SnPt3S2Se6 (Pm), sheet, 2 layers; rVV10 (remark: doubtful); electron affinity χ 5.12 eV
Pb4Se3Te(100) surface (P2_1/m), 10.1 Å film; hybrid DFT (HSE06) (remark: doubtful: the cells may differ in a second way, such as a distortion that only some of them made, so their differences needn't come from the stated change); electron affinity χ 3.31 eV
In2MnNiO6(010) surface (P2_1/c), 8.0 Å film; vdW-DF2; electron affinity χ 5.76 eV
Hf2Ti2SnS10, substitutional Te on the S site (next to 1 Sn and 2 Ti) in a sheet, 1 in 30; DFT (PBEsol); electron affinity χ 5.61 eV
SnS(110) surface (I4/m), 11.8 Å film; hybrid DFT (HSE06); electron affinity χ 3.72 eV [lab value: SnS (Pnma): electron affinity = 3.65 eV (single crystal, 300 K, XPS and IPES)]
Sc4BBr3Cl2(010) surface (C2/m), 3.6 Å film; DFT (PBEsol); electron affinity χ 2.93 eV
Sn3Se2S4, sheet; TPSS; electron affinity χ 5.18 eV
Si2GeSn (Fmm2), (100) surface, 12.1 Å film, hydrogen-capped; DFT (r2SCAN); electron affinity χ 3.80 eV
ZrSnS3Se (Cm), sheet, 1 layer; DFT-LDA (remark: doubtful: the smearing may have much effect on the result); electron affinity χ 6.41 eV
BaCu2Se2 (Pnma), (001) surface, 16.0 Å film; DFT (PBEsol); electron affinity χ 2.31 eV
KNCO(11-20) surface (R3m), 8.3 Å film; HLE17; electron affinity χ 1.57 eV
OsSbTe(100) surface (P2_1/c), 12.1 Å film; hybrid DFT (HSE06); electron affinity χ 4.49 eV